{"formula": "barium zirconate (100) (Pm-3m)/lanthanum phosphide (100) (Fm-3m) heterojunction", "xc": "r2SCAN+rVV10 with HSE06 band edges", "VBO (BaZrO3 − LaP) [eV]": -3.46, "CBO (BaZrO3 − LaP) [eV]": 1.15}
{"formula": "R-3c Al2O3(01-12) on Pca21 HfO2(110)", "xc": "r2SCAN+rVV10", "work of separation [J m⁻²]": 2.02, "shortest film–substrate distance [Å]": 1.81, "interface dipole potential [eV]": 0.765}
{"formula": "potassium sulfide (110) (Fm-3m) on top of RbHoSe2 (0001) (R-3m), fit 2", "xc": "r2SCAN+rVV10", "work of separation [J m⁻²]": 0.505, "shortest film–substrate distance [Å]": 3.01, "interface dipole potential [eV]": 1.87}
{"formula": "Nb3Si2 (100) (P4/mbm) on top of calcium oxide (100) (Fm-3m)", "xc": "r2SCAN+rVV10", "shortest film–substrate distance [Å]": 2.02, "interface dipole potential [eV]": 2.10}
{"formula": "Ba3SnO (110) (Pm-3m) on top of NbRh3 (110) (Pm-3m)", "xc": "r2SCAN+rVV10", "work of separation [J m⁻²]": 1.76, "shortest film–substrate distance [Å]": 2.76, "work function difference (Ba3SnO minus NbRh3) [eV]": -2.59}
{"formula": "indium (001) (I4/mmm) on top of HgCdTe2 (001) (P-4m2) [zincblende (100)]", "xc": "r2SCAN+rVV10", "remark": "this method failed a lab check: work of separation", "work of separation [J m⁻²]": 0.424}
{"formula": "monolayer tin disulfide stacked on monolayer tellurium dioxide", "xc": "HSE06 with r2SCAN's spin-orbit shift", "calculated energy gap of TeO2 [eV]": 3.67, "calculated energy gap of SnS2 [eV]": 2.46}
{"formula": "antimony selenide (100) (Pnma)/iridium triphosphide (110) (Im-3) heterojunction", "xc": "r2SCAN+rVV10 with HSE06 band edges", "VBO (Sb2Se3 − IrP3) [eV]": -1.01, "CBO (Sb2Se3 − IrP3) [eV]": -0.367}
{"formula": "titanium nitride (100) (Fm-3m) on top of praseodymium(III) oxide (100) (Ia-3)", "xc": "r2SCAN+rVV10", "remark": "this method failed a lab check: work of separation", "work of separation [J m⁻²]": 0.940}
{"formula": "Mg2TiIr2", "sg": "I4/mmm, No. 139", "xc": "r²SCAN", "calculated density [g cm⁻³]": 10.03, "E_compound − E_competing phases [meV atom⁻¹]": -16, "cohesive energy Ec [eV per atom]": 5.18, "density of states at the Fermi level [per eV per atom]": 0.07}
{"formula": "platinum (100) (Fm-3m) on top of calcium selenide (100) (Fm-3m)", "xc": "r2SCAN+rVV10", "remark": "this method failed a lab check: work of separation", "work of separation [J m⁻²]": 1.76}
{"formula": "Er on In2AsP(001)", "xc": "r²SCAN", "interface energy [J m⁻²]": -2.70}
{"formula": "Ru3Ti on amorphous Al2O3", "xc": "r2SCAN with HSE06 band edges", "remark": "a learned potential made the glass; doubtful", "hole Schottky barrier [eV]": 4.13}
{"formula": "C2/m HgCdO2(100) on F-43m CdTe(110)", "xc": "r2SCAN+rVV10", "work of separation [J m⁻²]": 0.694, "shortest film–substrate distance [Å]": 2.29, "interface dipole potential [eV]": -0.348}
{"formula": "gallium antimonide (110) (F-43m) on top of niobium iron antimonide (110) (F-43m)", "xc": "r2SCAN+rVV10", "work of separation [J m⁻²]": 2.45, "shortest film–substrate distance [Å]": 2.51, "interface dipole potential [eV]": -0.117}
{"formula": "strontium zirconate (100) (Pm-3m) on top of lithium fluoride (100) (Fm-3m)", "xc": "r2SCAN+rVV10", "work of separation [J m⁻²]": 1.05, "shortest film–substrate distance [Å]": 2.00, "interface dipole potential [eV]": 0.708}
{"formula": "Ni3Si", "sg": "Pm-3m", "xc": "r²SCAN", "compression modulus [GPa]": 241}
{"formula": "zinc selenide (100) (F-43m) with a niobium diselenide (0001) (P63/mmc) overlayer", "xc": "r2SCAN+rVV10 with HSE06 band edges", "remark": "this method failed a lab check: a barrier's change between two metals on one substrate", "electron Schottky barrier [eV]": 2.17, "hole Schottky barrier [eV]": 0.170}
{"formula": "Fm-3m NaCl(100) on P-3m1 La2O2S(01-11)", "xc": "r2SCAN+rVV10 with HSE06 band edges", "VBO (NaCl − La2O2S) [eV]": -1.91, "CBO (NaCl − La2O2S) [eV]": 0.692}
{"formula": "aluminum nitride (0001)A (P63mc) with a tantalum diboride (0001) (P6/mmm) overlayer", "xc": "r2SCAN+rVV10 with HSE06 band edges", "remark": "this method failed a lab check: a barrier's change between two metals on one substrate", "electron Schottky barrier [eV]": 2.35, "hole Schottky barrier [eV]": 3.29}
{"formula": "Ba7SrPb4Ti4O24", "sg": "R-3m, No. 166", "xc": "r²SCAN", "net spin moment [μB/atom]": 0.00}
{"formula": "monolayer PtTe2 on NbS2", "xc": "r2SCAN+rVV10", "ideal work of separation (unrelaxed) [J m⁻²]": 0.406, "interface distance d [Å]": 3.08, "contact work function [eV]": 6.28, "vacuum level change (sheet-covered minus bare surface) [eV]": -1.43}
{"formula": "Si0.1875Ge0.8125/Si0.84375Ge0.15625 on Si(001)", "xc": "HSE06+SOC", "CBO (Si0.84375Ge0.15625 − Si0.1875Ge0.8125) [eV]": -0.255, "VBO (Si0.1875Ge0.8125 − Si0.84375Ge0.15625) [eV]": 0.686, "calculated energy gap of Si0.1875Ge0.8125 [eV]": 0.571, "calculated energy gap of Si0.84375Ge0.15625 [eV]": 1.00}
{"formula": "a-Al0.7Sc0.3O1.5/4H-SiC insulator-semiconductor interface", "xc": "r2SCAN with hybrid band edges", "remark": "a learned potential made the glass", "valence-edge offset (barrier for holes from 4H-SiC into Al0.7Sc0.3O1.5) [eV]": 2.48}
{"formula": "D022 tantalum trialuminide", "case": "partner: Mg(0001), face: (0 0 1)", "xc": "r2SCAN+rVV10", "work of adhesion to Mg(0001) (r2SCAN+rVV10) [J m⁻²]": 2.24, "adhesion-to-cohesion ratio for contact with magnesium (0001) at the r²SCAN-rVV10 level": 1.58}
{"formula": "Pm-3m TmTl(100) on Fm-3m LiCl(100), fit 2", "xc": "r2SCAN+rVV10 with HSE06 band edges", "remark": "this method failed a lab check: a barrier's change between two metals on one substrate; 4f levels left out", "electron Schottky barrier [eV]": 2.32, "hole Schottky barrier [eV]": 5.57}
{"formula": "Fm-3m CaF2(110) on I4/mmm OsAl2(101)", "xc": "r2SCAN+rVV10", "work of separation [J m⁻²]": 0.910, "shortest film–substrate distance [Å]": 1.81, "interface dipole potential [eV]": -2.52}
{"formula": "aluminum–boron phosphide (001) interface", "xc": "r²SCAN", "interface energy [J m⁻²]": 1.32}
{"formula": "RbBeNbO4", "sg": "P31c, No. 159", "xc": "G₀W₀@r2SCAN (with r2SCAN's spin-orbit coupling added)", "calculated G0W0+SOC direct band gap [eV]": 6.91, "calculated energy of the minimum direct gap above Eg in G₀W₀ with SO coupling [eV]": 0.00}
{"formula": "zirconium nitride (100)/monolayer WSSe (Se side down)", "xc": "r2SCAN+rVV10", "ideal work of separation (unrelaxed) [J m⁻²]": 0.875, "interface distance d [Å]": 3.05, "contact work function [eV]": 2.16, "vacuum level change (sheet-covered minus bare surface) [eV]": 2.16}
{"formula": "Gd on CdZnTe2(110)", "xc": "r2SCAN with HSE06 band edges", "remark": "this method failed a lab check: a barrier's change between two contacts on one III–V crystal; this method failed a lab check: a barrier's change between two nitrides or other such compounds on Si or Ge; 4f levels left out", "electron Schottky barrier [eV]": 0.539, "hole Schottky barrier [eV]": 0.938}
{"formula": "copper aluminum disulfide (101) (I-42d)/zinc oxide (11-20) (P63mc) heterojunction", "xc": "r2SCAN+rVV10 with HSE06 band edges", "VBO (CuAlS2 − ZnO) [eV]": 1.19, "CBO (CuAlS2 − ZnO) [eV]": 1.80}